At the DFT-PBEsol level, the (001) surface plane of ScGe (scandium germanide) in Cmcm (film 16.8 angstroms in thickness) shows an E_vac − EF of 3.73 eV.
At the DFT-PBE level, a (110)-oriented B2 ScRu surface (film 11.2 angstroms in thickness) shows an E_vac − EF of 4.05 eV.
At the DFT-PBE level, P substituting for Se (6-fold site) in a sheet of Bi3Se4 (1 in 16) (remark: doubtful) shows an E_vac − EF of 4.60 eV.
At the DFT (r2SCAN) level, the (100) surface plane of W3Mo2 intermetallic in C2/m (film 6.4 angstroms in thickness) shows an E_vac − EF of 4.39 eV.
According to DFT-PBEsol, a (010)-oriented Sb2Te3 surface in Immm (film 12.5 angstroms in thickness) has an E_vac − EF of 4.28 eV. Experiment gives Sb2Te3 (R-3m) a work function of 4.45 eV (bulk material value).
According to DFT-PBE, the (010) surface plane of TiMoAl6 intermetallic in C2/m (film 7.6 angstroms in thickness) has an E_vac − EF of 4.38 eV.
According to DFT (LDA), the (10-10) surface plane of ZrN (zirconium nitride) in P63/mmc (film 8.3 angstroms in thickness) has an E_vac − EF of 3.61 eV. Experiment gives ZrN (Fm-3m) a work function of 3.9 eV.
According to DFT-PBEsol, the (110) surface plane of AgCdSb (silver cadmium antimonide) in F-43m (film 4.6 angstroms in thickness) has an E_vac − EF of 4.08 eV.
According to DFT-PBE, the (11-20) surface plane of ScInN2 (scandium indium nitride) in R-3m (film 4.9 angstroms in thickness) has an E_vac − EF of 4.15 eV.
At the DFT-PBEsol level, the (100) surface plane of PtNiGe (platinum nickel germanide) in Pmmn (film 7.0 angstroms in thickness) shows an E_vac − EF of 4.87 eV.
According to DFT-PBEsol, the (001) surface of TiNiSi in P4/nmm (12.4 Å film) has an E_vac − EF of 3.25 eV.
According to WC, the (0001) surface of hcp Ag in P63/mmc (7.1 Å film) (remark: doubtful: the k-mesh, or the interpolation on it, may be too coarse) has an E_vac − EF of 4.58 eV. When Ag (phase not stated) is measured, the work function is 4.26 eV (polycrystal, not well substantiated, photoelectric).
According to DFT (LDA), the (11-20) surface of Co2NiSi6 in P-3m1 (5.6 Å film) has an E_vac − EF of 5.03 eV.
At the RPBE level, a (111)-oriented body-centered cubic W surface (film 21.1 angstroms in thickness) shows an E_vac − EF of 3.99 eV. In the lab, the (111) surface of W (Im-3m) shows a work function of 4.6 eV ((111) face, clean substrate before CO adsorption).
At the PBE+D4 level, a neutral Te-on-Ga antisite in a sheet of GaTe (36-atom cell) shows an E_vac − EF of 4.46 eV.
According to PBE+D3(BJ), a two-dimensional (2D) nanosheet of MoSeTe in P63mc (4L) (remark: doubtful) has an E_vac − EF of 3.38 eV.